* TiSi3C4 [Amm2]: WC (remark: doubtful) electron effective mass 0.55 mₑ